Computed values

Formula & Space group & System & Functional & Remark & Result \\
\hline
trigonal ordered Ge$_{0.5}$SiSn$_{0.5}$C & P3m1, #156 & neutral germanium vacancy, supercell of 24 atoms & PBE+D3(BJ) & - & density of states N(E) averaged over approximately E$_F$ ± 0.4 eV 0.191 states/eV per atom \\
filled skutterudite LaFe$_4$P$_{12}$ & - & - & DFT-PBE & - & density of states N(E) averaged over approximately E$_F$ ± 0.4 eV 0.306 states/eV per atom \\
tetragonal CoNiSi$_4$ & P4/mmm, #123 & - & DFT-PBE & - & density of states N(E) averaged over approximately E$_F$ ± 0.4 eV 0.190 states/eV per atom \\
trigonal ordered Si$_{0.5}$Ge$_{0.25}$Sn$_{0.25}$ & P3m1, #156 & neutral tin-on-germanium antisite, supercell of 36 atoms & DFT-PBEsol & - & density of states N(E) averaged over approximately E$_F$ ± 0.4 eV 0.085 states/eV per atom \\
monoclinic ordered Zr$_{0.5}$Ti$_{0.5}$Si$_2$ & Pm, #6 & - & DFT-PBE & - & density of states N(E) averaged over approximately E$_F$ ± 0.4 eV 0.270 states/eV per atom \\
orthorhombic AuIn$_2$Sn$_2$ & Fmm2, #42 & - & PBE+D3 & doubtful & density of states N(E) averaged over approximately E$_F$ ± 0.4 eV 0.458 states/eV per atom \\
GaAl5N3As3 & P3m1 & Ge substituting for As (next to 4 Al), 1 in 12 & DFT-r2SCAN & - & density of states N(E) averaged over approximately E$_F$ ± 0.4 eV 0.090 states/eV per atom \\
monoclinic Fe$_5$PtNi$_4$ & P2/m, #10 & copper substitutional on nickel (next to 8 Fe, 3 Ni and 1 Pt), 12.5% Cu substitution & DFT-PBE & - & density of states N(E) averaged over approximately E$_F$ ± 0.4 eV 0.783 states/eV per atom; spin polarisation of the electronic states near the Fermi level -48.68 %; total spin moment m$_s$ of the cell 31.89 μ_B; max. atomic spin moment m$_s$ 2.708 μ_B \\